PET-OMat-S (machine-learned potential) run on RbP2BiSe6 (P21) (remark: without LO-TO splitting) finished: highest zone-center phonon = 485 cm⁻¹
DFT-PBE run on Sr₂BiNbO₆ (Amm2) (remark: doubtful) finished: hole mass (harmonic mean over directions) = 2.500 m_e
optB86b-vdW run on Al₄NbRu₅ (P4/m), [110], [001] shear strain component = +3% finished: density of states within about 0.2 eV of the Fermi level = 0.560 states/eV per atom
DFT-PBE run on Pd5Cu2 (C2/m) finished: calculated band gap = 0.00 eV
DFT-r2SCAN run on HfTi₂IrSi₄ (Pm), -1.2% equibiaxial strain in (001) finished: volume = 14.8 Å³ per atom
DFT-PBE run on CoAg₂Cu (Ama2), +1% axial strain in the [010] direction finished: density of states within about 0.2 eV of the Fermi level = 0.737 states/eV per atom, spin polarisation near the Fermi level = -57.20 %, largest spin moment on one atom = 1.600 μB
PBE+U run on MnTc2VO8 (Cmcm) finished: volume = 10.9 Å³ per atom
DFT-PBEsol run on ordered Si₀.₅Ge₀.₅ (Pm) finished: lattice constant a = 6.797 Å, lattice constant b = 3.934 Å, lattice constant c = 6.799 Å, density = 3.900 g/cm³, mean distance to the nearest neighbour = 2.385 Å, β of the conventional cell = 109.4 °
GFN1-xTB (tight binding) run on Si₃C (P4̄m2), (001) plane strained biaxially by +3.6%, remaining dimensions unchanged (remark: without LO-TO splitting) finished: highest zone-center phonon = 486 cm⁻¹
DFT-PBEsol run on WTiV₂O₈ (C2/m), +1.5% axial strain in the [100] direction finished: magnetic moment = 0.31 μB per atom
DFT-PBE run on ScWMn₁₁ (Cm) finished: volume = 12.3 Å³ per atom
DFT-PBEsol run on Si₃CSn₂ (P3m1), (0001) plane strained biaxially by +4.5%, remaining dimensions unchanged finished: density of states within about 0.2 eV of the Fermi level = 0.101 states/eV per atom, energy relative to the unstrained cell = 43.19 meV/atom, mean in-plane stress, positive in tension = 6.987 GPa